Computed values

DFT (r2SCAN) predicts that an additional S atom in a-MoN (not ZPE-corrected, mean across cells) (remark: not checked against measurements; an unconverged hop may be higher; leaves out a cell with no converged saddle; for H in metallic glasses such barriers are mostly above the measured ones; a learned potential made the glass) has an E_a per atom for permeation from triplet S2(g) of 2.74 eV.
PBEsol on rescaled r²SCAN geometries gives an extra C atom in amorphous Ru80P20 (mean over cells, without zero-point energy) (remark: not checked against measurements; for H in metallic glasses such barriers are mostly above the measured ones; a learned potential made the glass) an activation energy for permeation per atom, referenced to carbon in diamond of 1.88 eV and an activation energy of the diffusion coefficient of 1.47 eV.